Computed values

PET-MAD-S 1.6 (machine-learned potential) run on BaLu2Ti (P-6m2) finished: C11 = 44.43 GPa, C12 = 54.54 GPa, C13 = 17.47 GPa, C33 = 79.43 GPa, C44 = 3.29 GPa
GGA-PBEsol run on Sr2MnSnO6 (P4/mmm, #123) (remark: not the ground state) finished: cell volume per atom = 12.2 Å^3/atom
DFT-LDA run on ordered In0.5Al0.5N (P3m1, #156) finished: theoretical VBM–CBM gap = 0.46 eV [lab value: In0.5Al0.5N (alloy, wurtzite, P63mc): optical gap 2.56 eV (film, sputtered on sapphire, degenerate n-type 10^20-10^21 cm-3, Burstein-Moss shifted)]
PET-OMat-S (machine-learned potential) run on VSn2 (P6422), +2.4% uniaxial strain along [0001] finished: strain-induced change in total energy = 4.397 meV/atom, axial stress under uniaxial loading (tensile positive) = 3.026 GPa
GGA-PBE run on KVSb4 (Pnma) finished: magnetic moment = 0.00 Bohr magnetons per atom
DFT-LDA run on MgZnO2 (P3m1), P3m1 order with 17% unlike pairs finished: a = 3.227 Å, unit cell dimension c = 15.26 Å, mass density = 4.405 g cm⁻³, mean NN distance = 1.951 Å
rigid-ion Morse (force field) run on ordered Mg0.2Zn0.8O (C2/m, #12), uniaxially strained by +0.75% along [001] finished: cell volume per atom = 9.2 Å^3/atom
GGA-PBEsol run on cubic CaRuO3, constrained to the SrRuO3 lattice finished: magnetic moment = 0.38 Bohr magnetons per atom